Calculated properties

pristine AlN(10-10), ordered monolayer of the sulfonic acid C4H10O3S (R-SO3H → RSO3* + H*, R = butyl, H* on a surface anion), areal density 3.24 nm⁻², 1-molecule supercell
functional: r²SCAN+rVV10 on rev-vdW-DF2 geometries
remark: not checked against measurements
grafting energy per molecule from the vapour onto the ungrafted surface (favourable when negative): -5.60 eV

gas-phase protolysis Ti(NH2)CpCl2 + NH3 → Ti(NH2)2CpCl + HCl
functional: ωB97X-D3(BJ)
length of the reacting Ti–Cl bond in the first reactant: 2.24 Å
Mayer bond order of the first reactant's reacting titanium–chlorine bond: 1.06
Ti partial charge in the first reactant (Hirshfeld scheme): 0.38 e
reacting H-N bond distance in reactant 2: 1.01 Å
H–N Mayer bond order in the second reactant (reacting bond): 1.00

C (Fd-3m), Si on C's site next to a vacancy of C, net spin 1 μB at charge +1 and 2 μB at charge 0
functional: HISS
remark: such barriers missed their lab check, and real ones can be far lower
classical hole-capture energy barrier from the crossing of the configuration-coordinate curves, initial charge 0: 0.01 eV
nonradiative hole capture barrier in the Marcus approximation, charge state 0 before capture: 0.01 eV

F-containing O vacancy near the interface of Al2O3 on an As-terminated In0.5Ga0.5As(001) surface, a-Al2O3, 1.8 Å from interface 1 = upper As-terminated In0.5Ga0.5As(001) surface in contact with Al2O3
functional: HSE06
remark: one site in one model; the glass itself may hold the carrier; this method missed its lab check
ε(+1/-1) − E_VBM, In0.5Ga0.5As: 0.49 eV

Mo30Si45C25 in the amorphous state, prepared by the melt-quenching technique
functional: PBEsol
remark: some light atoms bonded to each other; a learned potential made the glass
mass density: 5.70 g cm⁻³

tetragonal (P42/nmc) HfO2 with Ca on 3.12% of the cation sites and Nb on 6.25% of the cation sites, stress-free, one quasi-random Hf29Nb2CaO64 cell
functional: LDA
remark: the same calculation in r2SCAN+rVV10 missed its lab check; the tetragonal cell is distorted, and is tetragonal only on average
total energy difference with respect to the polar Pca2_1 polymorph: 45.1 meV per formula unit

amorphous In-Ga-Zn oxide (In:Ga:Zn = 1:4:1), O atom (neighbours Ga at 1.86 Å (which has 3 O), Ga at 1.89 Å (4 O), Ga at 1.93 Å (4 O); 3.22 Å from the defect) at an O vacancy with one H 3.0 Å away (charge 0; as a hydroxyl; the missing O was bonded to 1 In and 2 Ga; the metals nearest to the vacant site are Ga at 1.4 Å, In at 1.7 Å, Ga at 1.7 Å, Ga at 3.3 Å and Ga at 3.4 Å)
functional: LAK on r²SCAN geometries
remark: not checked against measurements; a learned potential made the glass; it may ionize in a larger cell
¹⁷O a_iso: -121 MHz
principal value of A(¹⁷O) with the smallest magnitude: -114 MHz
¹⁷O hyperfine principal value (intermediate in magnitude): -115 MHz
largest-magnitude principal component of the oxygen-17 hyperfine interaction: -134 MHz

the aqueous cleavage of the Si-N bond of SiF3-N(SiH3)2 (a cluster model of silicon nitride) by F⁻, no further explicit waters, etchant at 1 mol/L, associative path
functional: ωB97M-V/SMD//B3LYP-D4
remark: this method missed its lab check; no saddle was found, so a constrained structure stands in for it; in ωB97M-V/SMD it lies below a neighboring minimum, so is no barrier from that side; with so few waters the separated reactants lie too high, so the etchant seems too reactive
ΔG of TS2 vs. separated reactants (Si–N cleavage, 25 °C): 47.9 kJ mol⁻¹

gaseous W(CO)5(CNMe), name: pentacarbonyl(methyl isocyanide)tungsten
functional: G0W0@ωB97X-D3(BJ)//ωB97X-D3(BJ)
remark: not checked against measurements
IE of occupied level 1, numbered from the top with degenerate levels merged: 7.5 eV
IE of occupied level 2, numbered from the top with degenerate levels merged: 7.7 eV
IE of occupied level 3, numbered from the top with degenerate levels merged: 13.0 eV
IE of occupied level 4, numbered from the top with degenerate levels merged: 13.1 eV
IE of occupied level 5, numbered from the top with degenerate levels merged: 13.6 eV
IE of occupied level 6, numbered from the top with degenerate levels merged: 14.9 eV

NbOI2-structured monolayer NbOBr2, ε_xx = ε_yy = -1%, non-polar configuration with a and b of the polar phase
functional: LDA
remark: not checked against measurements; it has no polar well
ΔE relative to the polar phase: 0.0 meV per 8-atom cell

cubic Y2O3 (Ia-3), Sb on Y's site, on the Y site with 6 O neighbours at a mean 2.28 Å, net spin 1 μB at charge -3 and 0 μB at charge -4
functional: DD-r²SCAN + one-dimensional multiphonon theory with HSE06 coupling
remark: it has rearranged away from the named sites; one charge is never the lowest (negative U); the same atoms are lower as another defect; the repulsion is overstated; such values missed their lab check badly, and real capture can be far faster
electron capture cross-section σ_n at 300 K via direct multiphonon emission, defect charge q = -3 before capture: 6.8e-20 cm²

Ga–N bond cleavage in Ga(OH)2(H2O)-NHGa(OH)2(H2O) (a cluster model of GaN) by H3PO4 in aqueous solution, with 3 extra explicit water molecules and 1 M etchant, route where the new group first attaches to the metal
functional: PBE0-D3(BJ)/SMD//B3LYP-D4
remark: this method missed its lab check; includes the metal's uptake of water; the metal may hold too few waters; forms with a further bridge, which can be much lower, were left out
ΔG(separated reactants → product complex) at 25 °C: -54.3 kJ mol⁻¹

individual Al adatom at the Zn(0001) B-step with triangular microfacets
functional: transition-state theory on RPBE with r²SCAN+rVV10's prefactor
remark: the same calculation in r2SCAN+rVV10 missed its lab check on barriers; the adatom is metastable, as it's lower once it enters or rearranges the surface; probably depends on the cell's size; the prefactor is assumed, and may be tenfold off
Γ_hop per path on the terrace at 25 °C: 6.9e+10 s⁻¹
Γ_hop per path on the terrace at 100 °C: 1.5e+11 s⁻¹

Co(tmeda)Cl2 adsorbed on Si-terminated CoSi2(111) precovered with 6.1 I per nm², 1.49 nm² cell, tmeda: tetramethylethylenediamine
functional: optB88-vdW//rev-vdW-DF2
remark: the same calculation in rev-vdW-DF2 missed its lab check on clean surfaces; an adsorbed state may be short-lived; the clean surface was searched harder than the layer; it binds differently on the clean surface
change in E_ads with respect to the pristine surface (positive = less strongly bound): 1.79 eV

C-type scandium oxide, nearest-neighbor N_{O}–N_{O} pair, lowest-energy structure taken separately for each charge
functional: DD-r²SCAN
remark: not checked against measurements
trace of the relaxation volume tensor for q = +3, E_F at the VBM: 11.5 Å3
ΔV_rel (q = +3, E_F = E_C): 15.4 Å3

adsorbate-free Pt(111), N atom (in C6H18HfN3; bonded to 2 C and Hf; one of 2 alike) of the adsorbed product of the step Hf(NMe2)4 → Hf(NMe2)3* + NMe2*, adsorbed at an areal density of 0.94/nm²
functional: r²SCAN ΔSCF on r²SCAN+rVV10 geometries
remark: its lab check passed, but had no case like this; the program warned about the relaxation's electronic state; the product may have lower forms
BE(N 1s) relative to the Fermi edge with single-line experimental calibration: 397.51 eV